DFT results

- TaNb4Si3 [C2/c, monoclinic]: SOGGA electronic DOS in a window of about ±0.4 eV centered on the Fermi energy 0.558 states/eV per atom
- Ba2CuO4 [I4/mmm, tetragonal]: vdW-DF3-opt2 electronic DOS in a window of about ±0.4 eV centered on the Fermi energy 0.649 states/eV per atom
- HfPd6In [P4/mmm, tetragonal]: AM05 electronic DOS in a window of about ±0.4 eV centered on the Fermi energy 0.477 states/eV per atom
- Ca2GeS4 [Ama2, orthorhombic], Al replacing Ge, site fraction 1/4: MVS theoretical widest band gap in the vicinity of the Fermi level 3.437 eV, theoretical electronic gap between occupied and empty levels 0.000 eV
- TaNbVW [F-43m], (110) surface, 6.7 Å film: DFT-r2SCAN mean nearest-neighbour distance 2.718 angstrom, film thickness t from the outermost nuclear positions 4.482 angstrom, min. internuclear distance 2.689 angstrom
- ilmenite-type ZnTiO3, Pb replacing Ti, site fraction 1/8: DFT-r2SCAN substitutional energy 7.81 eV
- MgAl2S2Se2 [P1, triclinic]: DFT-PBEsol volume per atom 23.4 Å^3/atom
- antiperovskite Rb3AuO, Ag replacing Au, site fraction 1/7: DFT-PBEsol substitutional energy 0.65 eV
- MnNiS4 [C2/m]: DFT (LDA) volume per atom 14.9 Å^3/atom
- AgAl4 [C2/m, monoclinic]: DFT-r2SCAN unit-cell edge length a 8.989 angstrom, cell parameter along the b axis 4.037 angstrom, cell parameter along the c axis 6.361 angstrom
- NbMoSe4 [Pmma, orthorhombic]: BEEF-vdW theoretical band gap E_g 0.00 eV
- Mg4IrCu2, (0001) film, about 14 Å thick (on the ordered crystal's own axes): DFT-r2SCAN electronic DOS in a window of about ±0.2 eV centered on the Fermi energy 0.539 states/eV per atom
- Rh2Pd [I4/mmm, tetragonal], Cu replacing Rh, site fraction 1/18: DFT (LDA) (remark: doubtful: it includes the strain energy of another functional's geometry) substitutional energy 0.15 eV
- Sr2RuAgO6 [R3, rhombohedral], Cs replacing Sr (6-fold site), site fraction 1/8: DFT-r2SCAN net magnetic moment of the simulation cell (spin only) 3 μ_B, largest on-site spin moment 1.403 μ_B
- CaMg2InO [P4/mmm, tetragonal]: r²SCAN+D3(BJ) volume per atom 18.2 Å^3/atom
- MgY2Sn9 [P4/mmm, tetragonal], Lu replacing Y, site fraction 1/4: DFT-r2SCAN unit-cell edge length a 4.663 angstrom, cell parameter along the c axis 14.15 angstrom, average bond length at the dopant site (12 nearest neighbors) 3.301 angstrom, relative change in volume per atom -0.428 %
- RuOsSe4 [P2/m, monoclinic], neutral Ru vacancy, vs. pure elements, 24 atoms/cell: PET-OMat-S (machine-learned potential) defect formation enthalpy ΔH_f 1.58 eV
- Zr3Ni4Sb2As2 [Fmm2, orthorhombic], neutral As antisite on the Ni site, vs. pure elements, 33 atoms/cell: DFT-PBEsol (remark: doubtful: it relaxed to a cell whose proportions differ from the given one's by over 8%) defect formation enthalpy ΔH_f 1.50 eV
- Sn2Ge6Se3STe4 [Pm, monoclinic]: DFT-PBEsol avg. distance from Se to its 6 NNs 2.857 angstrom, avg. distance from S to its 6 NNs 2.846 angstrom
- La4N2O(11-20) [R-3m, rhombohedral], 7.2-Å-thick slab: vdW-DF-cx (remark: doubtful: it includes the strain energy of another functional's geometry) surface formation energy 1.34 J/m^2
- MgPbBr4 [P2/m, monoclinic], isolated sheet, 2 ML: DFT (LDA) m_e* 0.36 m₀
- Sc2S2Se(100) [Immm, orthorhombic], 7.4-Å-thick slab: rev-vdW-DF2 theoretical band gap E_g 1.21 eV
- In5NAs3Sb [Cm, monoclinic]: PET-OMAD-S (machine-learned potential) volume per atom 26.6 Å^3/atom
- TiNiP [Pnma, orthorhombic]: WC electronic DOS in a window of about ±0.4 eV centered on the Fermi energy 0.672 states/eV per atom